Simulation summary

crystal & symmetry & system & functional & remark & result \\
\hline
monoclinic ZrO₂ & P2₁/c, no. 14 & Ni incorporated on the Zr sublattice (Ni_{Zr}), total magnetization (μB): 1 for q = -1, 2 for q = -2 & r2SCAN & the host also self-traps holes; such energies were too low in their lab check & vertical emission energy for radiative capture of a hole by the defect in charge state -2 0.27 eV; vertical absorption energy for exciting a valence band electron to the defect at charge -1 2.26 eV \\
4H-SiC & - & Al–Sc complex (Al_{Si}–Sc_{Si}), global-minimum configuration found for each charge state & r2SCAN & the spin is unsure; not checked against measurements & relaxation volume of the defect with charge 0 12.6 Å³; biaxial strain coefficient of the formation energy, (001) plane, tensile strain positive, charge state q = 0 -367 meV/%; strain sensitivity of the defect formation energy under [100] uniaxial tensile stress, signed minimum over orientations (q = 0) -163 meV/%; maximum ∂E_form/∂ε over orientations, uniaxial tension along [100] with lateral relaxation, charge state 0 -139 meV/% \\
In-Zn-O in the amorphous phase (In:Zn at. ratio 2:1) & - & O atom (bonded to 3 In and 1 Zn at 1.94 to 2.30 Å), melt-quench model no. 3, without defects & r2SCAN with semicore states & such values missed their lab check; a learned potential made the glass; the sign means little, as η is near 1 & electric quadrupole coupling constant C_Q of the O-17 nucleus 2.28 MHz \\
(110)-oriented silicon with hydrogen surface termination outside the reaction site & - & band of the rock of SiH3 bonded to Ge (mixed with the rock of SiH3 bonded to Si; 2 modes per cell) at the reacting site after the step Si2H6(g) → SiH3* + SiH3* (at two bonded surface atoms (bare Si and bare Ge)), lateral cell size 1.3 nm² & PBEsol & not checked against measurements; the product may have lower forms & per-cell infrared absorption intensity for light polarized normal to the surface 1.0 km/mol \\
Ni₂Al₃ & P-3m1, no. 164 & freestanding 0.76 nm thick membrane with (10-10) surface orientation, made, 7 atomic planes, top and bottom surfaces terminated by aluminum & PBEsol on rescaled r2SCAN geometries & not checked against measurements & E − E_bulk per atom (0 K, μ of excess atoms set to that of metallic Al) 0.360 eV per atom; surface energy per nominal area at 0 K (excess atoms referenced to Al metal) 1.63 J/m^2 \\
a regular C-C bond with added H and OH near the interface of SiO2 on the polar faces of 4H-SiC (model 4) & - & 1.1 Å into the 4H-SiC from interface 1, the Si face, (0001), of 4H-SiC against SiO2 & HISS & one site in one model; a lower structure may be missing; the passivant doesn't stay bonded at the defect; the defect moves or rebonds away from this site; its depth differs with its charge; the same calculation in HSE06 missed its lab check & trap energy E_T − E_V for the 0/-1 transition, with E_V of 4H-SiC 2.69 eV; trap energy E_T − E_V for the -1/-2 transition, with E_V of 4H-SiC 3.12 eV \\
the reaction Ni(tmeda)Cl2* → Ni(CH3N(CH3)CH2CHN(CH3)CH3)Cl2* + H* on Ni(111) & - & tmeda: tetramethylethylenediamine & r2SCAN+rVV10//rev-vdW-DF2 & this method puts whole depositions too far uphill; may be bound too weakly, as this method favours another spin & energy of reaction with all species adsorbed separately -0.71 eV \\
(111) MgO/ZnO superlattice in the rock-salt structure & - & R-3m structure, 1/1 cation layers per period, no external stress, a ≤ b ≤ c in pseudocubic notation & PBEsol on r2SCAN+rVV10 geometries & not checked against measurements & ⟨Z*_aa⟩ of Mg 2.11 e; average Born effective charge of Mg along the b axis 2.11 e; mean cc component of the Born effective charge tensor of Mg 2.11 e; ⟨Z*_aa⟩ of Zn 2.21 e; average Born effective charge of Zn along the b axis 2.21 e; mean cc component of the Born effective charge tensor of Zn 2.21 e \\
Sn diffusion in bulk Mo & - & - & PBEsol & the same calculation in r2SCAN missed its lab check & E_m(Sn_Mo–V_Mo) 1.65 eV \\
In-Ga-O in the amorphous phase (In:Ga at. ratio 1:2) & - & Ga atom (bonded to 4 O; 2.93 Å from the defect) at interstitial H (charge -1; as a hydroxyl; nearest metals Ga at 2.5 Å, In at 2.6 Å, Ga at 2.8 Å, In at 2.9 Å and Ga at 2.9 Å) & r2SCAN & not checked against measurements; a learned potential made the glass; metals trap two of the electrons, and in HSE06 such forms are almost never as stable as charge +1; includes a lasting rearrangement of the glass; without the cell's charged background, about 0.2 eV higher per unit of positive charge; with the core hole its sign may differ & initial-state ΔBE(Ga 1s) vs. the Ga mean in the defect-free film 0.31 eV; Ga 1s binding energy shift without final-state effects, relative to the same atom in the absence of the defect 0.43 eV \\
surface reaction Si₃H₈* → SiH₃SiH₂* + SiH₃* on CoSi(100) (Co/Si termination) precovered with 0.6 iPr-dad/nm² & - & 1.56 nm² cell, iPr-dad: 1,4-diisopropyl-1,4-diazabutadiene & harmonic transition-state theory on r2SCAN+rVV10//rev-vdW-DF2 & the same calculation in rev-vdW-DF2 missed its lab check on clean surfaces' barriers; an adsorbate has partly split; an adsorbed state may be short-lived; it may split as it lands; the slab's lower magnetic state isn't used & 200 °C forward rate constant, log10(k/s⁻¹) 7.7; 300 °C forward rate constant, log10(k/s⁻¹) 8.6; 400 °C forward rate constant, log10(k/s⁻¹) 9.2 \\
Cl transfer from adsorbed SiH₃Cl to the surface, leaving adsorbed SiH₃, on Si-terminated C54-TiSi₂(111) already bearing 1.7 C₆H₆ per square nanometer & - & simulation cell of 1.82 nm² in the surface plane & harmonic transition-state theory on optB88-vdW//rev-vdW-DF2 & the same calculation in rev-vdW-DF2 missed its lab check on clean surfaces' barriers; a pose with a barely broken bond is lower; an adsorbed state may be short-lived; only an estimate, as no saddle converged & 200 °C forward rate constant, log10(k/s⁻¹) 10.3; 300 °C forward rate constant, log10(k/s⁻¹) 10.6; 400 °C forward rate constant, log10(k/s⁻¹) 10.9 \\
gaseous InEt2(hmds) & - & name: (bis(trimethylsilyl)amido)diethylindium (INCA-1) & binary-encounter-Bethe (BEB) theory on G0W0 levels//ωB97X-D3(BJ) & not checked against measurements & total electron-impact ionization cross section at 10 eV 0.581 Å²; total electron-impact ionization cross section at 12 eV 2.14 Å²; total electron-impact ionization cross section at 15 eV 7.05 Å²; total electron-impact ionization cross section at 20 eV 17.9 Å²; total electron-impact ionization cross section at 30 eV 32.7 Å²; total electron-impact ionization cross section at 50 eV 44.1 Å² \\
protonolysis reaction BBr(OH)₂(g) + H₂O(g) → B(OH)₃(g) + HBr(g) & - & - & transition-state theory with Eckart tunneling on CCSD(T)//ωB97X-D3(BJ) & the same calculation in ωB97M-V missed its lab check on rates; its basis overbinds saddles with such heavy atoms, so the barrier is probably too low & log10(k_∞/cm³ molecule⁻¹ s⁻¹) at 100 °C -19.1; log10(k_∞/cm³ molecule⁻¹ s⁻¹) at 200 °C -17.9; log10(k_∞/cm³ molecule⁻¹ s⁻¹) at 300 °C -17.0; log10(k_∞/cm³ molecule⁻¹ s⁻¹) at 400 °C -16.4 \\
reaction in which aqueous H₂O₂ oxidizes the silicon–silicon bond of the SiF₃-Si(SiH₃)(GeH₃)₂ cluster model for SiGe & - & 1 M etchant, +3 explicit H2O, multi-step oxidation & PBE0-D3(BJ)/SMD//B3LYP-D4 & this method missed its lab check & ΔG of the reactant complex vs. separated reactants (25 °C) 34.9 kJ/mol; G_rel of the Si–O bond-forming, H-transfer transition state TS1 (25 °C, zero at separated reactants) 37.2 kJ/mol; free energy of the adduct intermediate relative to the isolated reactants at 25 °C 31.5 kJ/mol; Gibbs energy of the second transition state relative to the separated reactants (2 Si-O bonds form, Si-Si breaks, O-O breaks and H transfer, 25 °C) 47.3 kJ/mol; relative Gibbs energy of the post-reaction complex (25 °C, separated reactants as zero) -468.7 kJ/mol \\
polar orthorhombic (Pca21) HfO2 with Mg on 6.25% of the cation sites and compensating vacancies on 3.12% of the O sites & - & (111) film at -2% biaxial strain, one quasi-random Hf30Mg2O62 cell & LDA & not checked against measurements & unit-cell dimension a 5.125 Å; lattice constant b 4.954 Å; lattice constant c 4.975 Å \\
β-Ga2O3 & C2/m & W on Ga's site, charge 0, spin 3/2, on the Ga site with 6 O at a mean 2.00 Å, about Cs symmetry, nucleus: Ga with 4 O at 1.82 to 1.86 Å, 3.4 Å from the atom with the most spin, mean of 2 alike & HSE06 & the isotropic part lacks core polarization & ⁶⁹Ga A-tensor eigenvalue of least magnitude 24.8 MHz; gallium-69 hyperfine parameter along the principal axis of second-strongest coupling 24.9 MHz; ⁶⁹Ga A-tensor eigenvalue of largest magnitude 27.7 MHz \\
regular Zr-O bond near the interface of an orthorhombic Hf₀.₅Zr₀.₅O₂(100) film on amorphous SiO₂ & - & 0.6 Å into the orthorhombic Hf0.5Zr0.5O2 from interface 1, total charge 0, reaction: Zr-O + H2 → Zr-H + H-O & RPBE + transition-state theory with a kT/h prefactor & one path at one site in one model; not checked against measurements & log10 of the ZPE-corrected forward rate constant in s⁻¹ at 125 °C -9.6; log10 of the ZPE-corrected forward rate constant in s⁻¹ at 400 °C -0.1; log10 k_−1 (k_−1 in s⁻¹, reverse step, ZPE-corrected) at 125 °C 4.3; log10 k_−1 (k_−1 in s⁻¹, reverse step, ZPE-corrected) at 400 °C 8.1 \\
(Y, W)-codoped t-Hf₀.₅Zr₀.₅O₂ (P42/nmc) with dopants on 6.25% and 3.12% of cation sites, respectively & - & cell and ions relaxed to zero stress, single Zr₁₅Hf₁₄Y₂WO₆₄ SQS cell & PBEsol & not checked against measurements & mean electronic dielectric constant 5.38 \\
the reactant complex of the gas-phase protolysis W(CH3)4(OH)2 + H2O → W(CH3)3(OH)3 + CH4 & - & singlet & ωB97X-D3(BJ) & - & entropy with respect to the infinitely separated reactants (298 K, 1 bar) -120.8 J/(mol K); overall charge on the first reactant's atoms by Hirshfeld (stockholder) partitioning -0.10 e \\
ruthenium (0001) bearing a complete H adlayer in the fcc positions & - & surface Ru atom (bonded to 2 H and 9 Ru; level with the adsorbate-free surface's top heavy atom) beside reacted SiH2(NEt2)2 (turned into C8H23N2Si (with H from the slab, on Ru)), at a coverage of 0.63/nm² & RPBE ΔSCF on r2SCAN+rVV10 geometries & its lab check passed, but had no case like this; other products may be lower & Ru 3d5/2 core-level binding energy (CLBE, Fermi-level reference, aligned to one measured peak) 279.68 eV; Ru 3d5/2 binding energy shift relative to the substrate peak -0.32 eV \\
Ge dangling bond backed by Si_2Ge, with added Cl, in the interface region of SiO₂ on a strain-relaxed Si₀.₂₅Ge₀.₇₅(001) substrate & - & in the Si₀.₂₅Ge₀.₇₅, 0.9 Å away from interface 1 & r2SCAN & one site in one model; the site was built around H, so may be tight; a lower structure may be missing; not checked against measurements & E_pass (vs. Cl₂ molecules, E_F at Si₀.₂₅Ge₀.₇₅ midgap, exothermic if negative) -2.05 eV; reaction energy for defect + HCl → passivated defect + 1/2 H₂ (negative if exothermic), Fermi level at midgap of Si₀.₂₅Ge₀.₇₅ -1.08 eV \\
pristine W(110) & - & surface W atom (bonded to 10 W, and to C of the adsorbate; level with the adsorbate-free surface's top heavy atom) beside the adsorbed product of the step Et* → CH2=CH2* + H* (earlier: Et is adsorbed alone), at a coverage of 0.88/nm² & r2SCAN on r2SCAN+rVV10 geometries & the product may have lower forms & net Bader charge of the tungsten atom in the ground state 0.15 e; Bader atomic charge q(W) in the core-hole final state, hole charge counted -0.43 e \\
rhombohedral Bi₂Se₃ & R-3m, no. 166 & Sb incorporated on the Bi sublattice (Sb_{Bi}) & HSE06 & this method missed its lab check & stable dopant charge state q (the only one) 0.00 e \\